First-principles data

Cs2HgSnS4 (space group C2); r²SCAN; mean electron mass 0.43 electron masses